With r2SCAN+SOC, we obtain for the (100) surface of BaMgAuGa2 [Imm2] (8.9 Å film) a work function Φ of 3.45 eV. With vdW-DF2, we obtain for the (10-10) surface of Ir2B3 [P63/mmc] (10.7 Å film) a work function Φ of 5.44 eV. With DFT-HSE06, we obtain for La₆Co₂N(110) [C2/m] (film 11.2 angstroms in thickness) a work function Φ of 2.49 eV. Calculations on CoNiZnGe(110) [F4̄3m] (film 8.1 angstroms in thickness) with DFT-PBEsol yield a work function Φ of 4.87 eV. With DFT-HSE06, we obtain for Ag₃ZnAl₆(101̄0) [P3̄m1] (film 7.6 angstroms in thickness) a work function Φ of 4.10 eV. With DFT-HSE06, we obtain for Nb₆Ru₇(101̄1) [R3̄m] (film 8.7 angstroms in thickness) a work function Φ of 3.99 eV. With DFT-HSE06, we obtain for Ba₃Mg₂(101) [P4/mmm] (film 16.8 angstroms in thickness) a work function Φ of 2.66 eV. With DFT-r2SCAN, we obtain for the neutral V_S defect (site 3 of 6) in a sheet of ordered HfS₁.₅Se₀.₅ (36-atom supercell) a work function Φ of 4.78 eV. Calculations on PtAu₅Cu₆(001) [Immm] (film 17.7 angstroms in thickness) with r2SCAN+SOC yield a work function Φ of 4.89 eV. With DFT-PBEsol, we obtain for WAlO₄(001) [P2₁/c] (film 10.0 angstroms in thickness) a work function Φ of 4.16 eV. With N12, we obtain for the (100) surface of Mn3Ga2Al2 [C2/m] (8.1 Å film) a work function Φ of 4.19 eV. Calculations on a (101̄0)-oriented slab of CrIr₅ (approximately 12 Å in thickness, {11-20}-oriented with respect to the parent hexagonal axes) with DFT (LDA) yield a work function Φ of 4.81 eV. Calculations on a (101̄0)-oriented slab of Sc₃RhAl₃Sn₂ (about 12 Å thick, orientation given in the ordered crystal's axes, with zirconium in place of the outermost scandium) with DFT-PBEsol yield a work function Φ of 3.81 eV. Calculations on Sc₅Co₄Pd(110) [P4/mmm] (film 4.3 angstroms in thickness) with DFT-r2SCAN yield a work function Φ of 3.26 eV. With DFT-r2SCAN, we obtain for PdAu₄Ag₄(110) [I4/mmm] (film 12.2 angstroms in thickness) a work function Φ of 4.58 eV. With DFT-PBEsol, we obtain for a (010)-oriented slab of TiIr (thickness ≈ 8 Å, indexed as {110} in the underlying tetragonal cell, Co substituted for the outermost Ir) a work function Φ of 4.12 eV. Calculations on Co₃PtNi₂(110) [C2/m] (film 9.7 angstroms in thickness) with DFT (LDA) yield a work function Φ of 4.50 eV. With DFT-PBEsol, we obtain for the (100) surface of HfNiGe [Pnma] (12.9 Å film) a work function Φ of 4.63 eV. With DFT-r2SCAN, we obtain for TaMoO₄(110) [I4₁md] (film 7.3 angstroms in thickness) a work function Φ of 5.07 eV. With HSE12, we obtain for AlCu(010) [P2₁/m] (film 8.0 angstroms in thickness) a work function Φ of 4.57 eV. Calculations on SrPdNiGa₅(010) [Imm2] (film 17.8 angstroms in thickness) with DFT-HSE06 yield a work function Φ of 3.88 eV. Calculations on the (110) surface of Zr4AuAg [P4/mmm] (9.2 Å film) with DFT-PBEsol yield a work function Φ of 3.83 eV. Calculations on CoPt₂Ni(110) [P4/mmm] (film 3.8 angstroms in thickness) with MVS yield a work function Φ of 5.09 eV. Calculations on YZrP₂(101̄0) [R3̄m] (film 11.0 angstroms in thickness) with r2SCAN+SOC yield a work function Φ of 3.84 eV.